Computed values

At the rev-vdW-DF2 level, the band of the Si-O stretch of O bonded to Hf and Si (mixed with the Hf-O stretch of O bonded to Hf and Si; one mode per cell) at the reacting site after the step O-H* + HfCl4 → O-HfCl3* + HCl on α-cristobalite SiO2(101) slab bearing 4.9 single silanols (≡Si-OH) per square nanometer of surface (1.6 nm² cell) (remark: such values missed their lab check in r2SCAN+rVV10; the product may have lower forms) shows a harmonic frequency ω of 998 cm-1.
At the r²SCAN level, the point defect Si_i in c-Si (charge -1, C2v symmetry, local vibrational mode: the only one, mainly a stretch of Si-Si) shows a harmonic frequency ω of 538 cm-1, an ω_harm (64-site cell, 1 k-point) of 552 cm-1 and a harmonic wavenumber for ²⁸Si → ³⁰Si isotopic substitution at the Si atom of the defect of 535 cm-1.